Calculated properties

When Ba₂MgSO₆ (110) (Fm-3m, no. 225) (5.5 Å slab) is calculated with optB88-vdW, the ionization potential (IP) is 4.44 eV.
We ran r2SCAN+SOC on the (001) surface of Mg2LaY2 (Cmcm) (5.5 Å film) and found that its work function φ is 3.37 eV.
We ran r2SCAN meta-GGA on ZrCoGe (010) (Pnma, no. 62) (7.8 Å slab) and found that its work function φ is 4.27 eV.
We ran vdW-DF on Cd substituting for Zn in MgHg2Zn2Se5 (I-4m2) (1 in 10) and found that its calculated largest Eg near the Fermi energy is 0.659 eV and its calculated highest occupied to lowest unoccupied eigenvalue gap is 0.659 eV.
We ran HSE06 hybrid DFT on a neutral Sb vacancy (5-fold site) in Ti2ZnSb3 (P-4m2) (24-atom cell) and found that its density of states within about 0.4 eV of the Fermi energy is 0.516 states/eV per atom.
We ran PET-OMat-S (machine-learned potential) on ordered Hg₀.₅Zn₀.₅Te (I-42d, no. 122) and found that its bulk modulus K is 37 GPa.
When Al₄Ga₂AsP₅ (P1, no. 1) is calculated with PET-MAD-S 1.6+D3(BJ) (machine-learned potential), the G_VRH is 47.26 GPa, the Hill Young's modulus EH is 118.7 GPa, the maximum phonon frequency at Γ (simulation cell) is 445.0 cm⁻¹, the alloy formation enthalpy from the R3 parent compounds Ga₆AsP₅ and Al₆AsP₅ is 2.050 meV atom⁻¹, the polycrystalline Poisson's ratio ν (Hill average) is 0.256 and the empirical-model Hv is 7.136 GPa.
We ran r2SCAN meta-GGA on perovskite SrIrO₃ (001) (11.0 Å slab) and found that its average nearest-neighbor distance is 2.019 Å, its film thickness measured between the outermost atomic centers is 11.00 Å and its shortest interatomic distance is 1.783 Å.
When Sn2S3Se (P3m1) is calculated with DFT-LDA, the calculated largest Eg near the Fermi energy is 0.521 eV and the calculated highest occupied to lowest unoccupied eigenvalue gap is 0.521 eV.
When a Se-on-Cu substitution in CuAl₂O₄ (I4₁/amd, no. 141) (1 out of 4) is calculated with MACE-MPA-0 (machine-learned potential), the energy of substitution is 2.74 eV.
We ran BEEF-vdW on a Bi-on-Lu substitution in fergusonite LuTaO₄ (C2/c, no. 15) (1 out of 4) and found that its energy of substitution is 6.25 eV.
When the neutral In self-interstitial in MoZnInF₆ (P312, no. 149) (supercell size: 27 atoms) is calculated with RS-DDH (remark: doubtful: the k-mesh, or the interpolation on it, may be too coarse), the calculated highest occupied to lowest unoccupied eigenvalue gap is 0.000 eV.
We ran PET-OMAD-S+D3(BJ) (machine-learned potential) on Ga₂Al₂NP₃ (Cm, no. 8) and found that its V/N is 16.9 Å³ per atom.
We ran WC on Ba₂Mg₅Ag₅ (Pmmm, no. 47) and found that its V/N is 24.2 Å³ per atom.
When the (010) surface of AgCuNiSn (Ama2) (4.5 Å film) is calculated with r2SCAN+rVV10, the work function φ is 4.56 eV.
When a neutral Sn vacancy in Mg2SnGeN4 (Pc) (32-atom cell) is calculated with r2SCAN+D3(BJ), the M_tot per cell is 4 μ_B and the largest local magnetic moment (spin contribution) is 0.585 μ_B.